Simulation summary

| crystal | system | functional | result |
|---|---|---|---|
| oxygen–tungsten neutral-atom pair in isolation | lowest electronic state found, positive when W carries the partial positive charge | scalar-relativistic r²SCAN | electric dipole moment at an internuclear distance of 0.2 Å -2.67 D; electric dipole moment at an internuclear distance of 0.25 Å -3.46 D; electric dipole moment at an internuclear distance of 0.3 Å -3.99 D; electric dipole moment at an internuclear distance of 0.35 Å -1.74 D; electric dipole moment at an internuclear distance of 0.4 Å -0.34 D; electric dipole moment at an internuclear distance of 0.45 Å -0.01 D |
| gaseous MeSH | name: methanethiol | ωB97M-V without VV10//ωB97X-D3(BJ) | permanent dipole moment 1.50 D |
| an isolated pair of neutral Fe and Pt atoms | lowest electronic state found, positive if the Pt end is positive | scalar-relativistic r²SCAN | electric dipole moment at an internuclear distance of 0.7 Å -1.19 D; electric dipole moment at an internuclear distance of 0.8 Å -1.15 D; electric dipole moment at an internuclear distance of 0.9 Å -1.11 D; electric dipole moment at an internuclear distance of 1 Å -0.97 D; electric dipole moment at an internuclear distance of 1.1 Å -0.56 D; electric dipole moment at an internuclear distance of 1.2 Å 1.52 D |
| gaseous GeMe2F2 | name: difluorodimethylgermane | ωB97M-V without VV10//ωB97X-D3(BJ) | permanent dipole moment 3.57 D |
| yttrium–antimony neutral-atom pair in isolation | lowest electronic state found, positive when Sb carries the partial positive charge | scalar-relativistic r²SCAN | electric dipole moment at an internuclear distance of 0.3 Å -2.80 D; electric dipole moment at an internuclear distance of 0.35 Å -2.30 D; electric dipole moment at an internuclear distance of 0.4 Å -2.59 D; electric dipole moment at an internuclear distance of 0.45 Å -0.68 D; electric dipole moment at an internuclear distance of 0.5 Å -3.48 D; electric dipole moment at an internuclear distance of 0.6 Å -4.51 D |
| an isolated pair of neutral H and Zr atoms | lowest electronic state found, positive if the Zr end is positive | scalar-relativistic r²SCAN | electric dipole moment at an internuclear distance of 1.2 Å 1.17 D; electric dipole moment at an internuclear distance of 1.3 Å 1.28 D; electric dipole moment at an internuclear distance of 1.4 Å 1.41 D; electric dipole moment at an internuclear distance of 1.5 Å 1.59 D |
| gaseous WO(BCl2O)Cl3 | - | ωB97X-D3(BJ) | total dipole moment 0.94 D |
| carbon–scandium neutral-atom pair in isolation | lowest electronic state found, positive when Sc carries the partial positive charge | scalar-relativistic r²SCAN | electric dipole moment at an internuclear distance of 0.35 Å 2.03 D; electric dipole moment at an internuclear distance of 0.4 Å 1.27 D; electric dipole moment at an internuclear distance of 0.45 Å 0.51 D; electric dipole moment at an internuclear distance of 0.5 Å 0.08 D; electric dipole moment at an internuclear distance of 0.6 Å -2.89 D; electric dipole moment at an internuclear distance of 0.7 Å -3.07 D |
| gaseous Mg(CF3)Cl | name: chloro(trifluoromethyl)magnesium | ωB97M-V without VV10//ωB97X-D3(BJ) | permanent dipole moment 0.90 D |
| gaseous Cu(OEt) | name: ethoxocopper | ωB97M-V without VV10//ωB97X-D3(BJ) | permanent dipole moment 3.80 D |
| palladium–xenon neutral-atom pair in isolation | lowest electronic state found, positive when Xe carries the partial positive charge | scalar-relativistic r²SCAN | electric dipole moment at an internuclear distance of 0.35 Å -3.76 D; electric dipole moment at an internuclear distance of 0.4 Å -4.19 D; electric dipole moment at an internuclear distance of 0.45 Å -4.36 D; electric dipole moment at an internuclear distance of 0.5 Å 0.39 D; electric dipole moment at an internuclear distance of 0.6 Å 0.25 D; electric dipole moment at an internuclear distance of 0.7 Å 0.81 D |
| neon–selenium neutral-atom pair in isolation | lowest electronic state found, positive when Se carries the partial positive charge | scalar-relativistic r²SCAN | electric dipole moment at an internuclear distance of 1 Å -4.64 D; electric dipole moment at an internuclear distance of 1.1 Å -4.41 D; electric dipole moment at an internuclear distance of 1.2 Å -4.09 D; electric dipole moment at an internuclear distance of 1.3 Å -3.71 D; electric dipole moment at an internuclear distance of 1.4 Å -3.32 D; electric dipole moment at an internuclear distance of 1.5 Å -2.93 D |
| arsenic–lanthanum neutral-atom pair in isolation | lowest electronic state found, positive when La carries the partial positive charge | scalar-relativistic r²SCAN | electric dipole moment at an internuclear distance of 0.7 Å 0.71 D; electric dipole moment at an internuclear distance of 0.8 Å 1.50 D; electric dipole moment at an internuclear distance of 0.9 Å 2.54 D; electric dipole moment at an internuclear distance of 1 Å 3.50 D; electric dipole moment at an internuclear distance of 1.1 Å 4.01 D; electric dipole moment at an internuclear distance of 1.2 Å 4.04 D |
| an isolated pair of neutral Co and Bi atoms | lowest electronic state found, positive if the Bi end is positive | scalar-relativistic r²SCAN | electric dipole moment at an internuclear distance of 1.4 Å 0.52 D; electric dipole moment at an internuclear distance of 1.5 Å -0.12 D; electric dipole moment at an internuclear distance of 1.6 Å -0.39 D; electric dipole moment at an internuclear distance of 1.8 Å -1.00 D; electric dipole moment at an internuclear distance of 2 Å -1.32 D; electric dipole moment at an internuclear distance of 2.2 Å -2.23 D |
| gaseous IrH(PF3)2 | name: hydridobis(trifluorophosphine)iridium | ωB97M-V without VV10//ωB97X-D3(BJ) | permanent dipole moment 1.64 D |
| gaseous TaCl4F, the monomer of Ta4Cl16F4 | from the crystal with space group I-4, 1 formula unit per primitive cell | rev-vdW-DF2 | permanent dipole moment 0.30 D; smallest harmonic vibrational wavenumber ν̃_min 68 cm-1 |